Computed values

DFT-r2SCAN gives SbSc3S4Te2 (Cm) a formation energy of -1.31 eV atom⁻¹. rVV10 predicts that Si₂H₄O₂SSe (No. 7) has a formation energy of -0.48 eV atom⁻¹. DFT-PBEsol predicts that Ti₂RuNiAs₂ (No. 122) has a formation energy of -0.74 eV atom⁻¹. DFT-r2SCAN gives ordered In₃P₀.₅Sb₁.₅Bi (No. 8) a formation energy of -0.17 eV atom⁻¹. optB88-vdW gives Mn2FePtPd2 (P4mm) (remark: not the ground state; doubtful: it includes the strain energy of another functional's geometry) a formation energy of -0.14 eV atom⁻¹. DFT (LDA) gives SnZrS₃Te (No. 156) a formation energy of -0.95 eV atom⁻¹. PET-MAD-S 1.6 (machine-learned potential) predicts that Ga₂AlAsN₂ (No. 20) has a formation energy of -0.50 eV atom⁻¹. DFT-r2SCAN predicts that ordered NiGe₀.₅Si₀.₅ (No. 4) has a formation energy of -0.21 eV atom⁻¹.